HSE06 gives monoclinic I₄K₂Pb (#12) (with the lattice vectors of Rb₂PbI₄) a calculated band gap of 3.12 eV.
PBEsol gives La3YBi4 (Cmmm) a density of states within about 0.2 eV of the Fermi energy of 0.151 states/eV per atom, an arithmetic mean of the Voigt and Reuss shear moduli of 28.75 GPa, an isotropic Young's modulus in the Voigt–Reuss–Hill (VRH) scheme of 73.28 GPa, a Voigt-Reuss-Hill Poisson ratio ν_VRH of 0.274, a longitudinal sound velocity vl (polycrystalline) of 3.361 km s⁻¹ and a transverse sound velocity vt of the polycrystalline aggregate of 1.874 km s⁻¹.
DD-RSH-CAM gives tetragonal BrCs₂IO₈ (#119) (+0.5% equibiaxial strain in (001)) a calculated band gap of 8.16 eV.
PBEsol gives trigonal BaHPZn (#156) a lowest ω_opt(Γ) (< 0 if imaginary) of 118.6 cm^-1, a relative permittivity εr (electronic contribution, averaged over directions) of 10.45 and a n_avg (long-wavelength limit, mean over directions) of 3.233.
r2SCAN gives monoclinic GaLi₂Mg₂O₆Tl (#5) (-0.75% equibiaxial strain in (001)) a cell parameter a of 5.205 Å, a b of 9.059 Å, a c lattice constant of 5.230 Å, a crystal density of 6.121 g/cc, an average nearest-neighbor distance of 2.047 Å and a shortest bond length from Li to its first coordination sphere of 2.074 Å.
M06-SX gives monoclinic O₄ScY (#8) (under an applied pressure of 9 GPa) a calculated smallest valence-to-conduction band gap at the same k-point of 6.260 eV.
MACE-MPA-0 (machine-learned potential) gives MgAuO2 (C2/m) (remark: without LO-TO splitting) a highest optical phonon frequency at Γ of 576 cm^-1.
r2SCAN predicts that monoclinic Cu₂SeTe₂ (#12) (with the lattice vectors of Ag₂Te₂Se) (remark: without LO-TO splitting) has a highest optical phonon frequency at Γ of 110 cm^-1.
PBEsol gives rhombohedral CdSe₄TeZn₄ (#160) (-1.6% equibiaxial strain in (112̄0)) a lowest ω_opt(Γ) (< 0 if imaginary) of 22.40 cm^-1.
HISS gives tetragonal Cu₃Rh₂ (#139) (under an applied pressure of 8 GPa) (remark: doubtful: it relaxed to a cell whose proportions differ from the given one's by over 8%) a calculated band gap of 0.00 eV.
PBEsol+SOC gives cubic Ba₂IrO₆Zn (#225) (+2% equibiaxial strain in (001)) (remark: not the ground state) a density of states within about 0.2 eV of the Fermi energy of 0.504 states/eV per atom, a highest spin magnetic moment among all atomic sites of 0.851 μB and a maximum absolute site-resolved orbital moment m_orb of 0.089 μB.
r2SCAN gives triclinic Ba₃Hf₂S₄Se₄Sr (#1) a highest Gamma-point phonon wavenumber of the calculated cell of 378.3 cm^-1 and a ΔE_mix vs. C2 Ba₃SrHf₂S₈ and C2 Ba₃SrHf₂Se₈ of -6.569 meV per atom.
MACE-MPA-0 (machine-learned potential) predicts that tetragonal Cu₂GaScTe₄ (#82) (remark: without LO-TO splitting) has a highest optical phonon frequency at Γ of 217 cm^-1.
PBEsol predicts that Ga3AlP4 (Amm2) (on the lattice of Ga3AlAs4) has a calculated smallest valence-to-conduction band gap at the same k-point of 1.037 eV.
HSE06 gives tetragonal AgIn₂SnSr (#107) a density of states within about 0.2 eV of the Fermi energy of 0.198 states/eV per atom.
PBEsol+DMFT gives rhombohedral C₂Nb₂Zr (#166) (with the lattice vectors of TaNb₂C₂) a largest lasting magnetic moment of any d shell in the paramagnetic regime of 0.000 μB, a highest instantaneous on-site magnetic moment of the d electrons of 1.662 μB and a mass enhancement m*/m of 1.051.